3C-silicon carbide, silicon-site iron, net spin 2 μB at charge +2 and 1 μB at charge +1
functional: DD-r2SCAN
remark: the spin is unsure; such values missed their lab check
photoluminescence linewidth at 0 K for recombination of a conduction-band electron with the defect in charge state +2: 0.30 eV